Calculated properties

tetragonal SrCuAs<sub>2</sub> [P4/nmm, No. 129]; r²SCAN; ⟨q<sub>Bader</sub>⟩(Sr): 1.40 e; ⟨q<sub>Bader</sub>⟩(Cu): 0.18 e; ⟨q<sub>Bader</sub>⟩(As): -0.79 e
rhombohedral Th<sub>3</sub>Pd<sub>4</sub> [R-3, No. 148]; r²SCAN; color coordinate L*: 76; color coordinate a*: 1; CIE b*: 6; CIELAB chroma C*: 6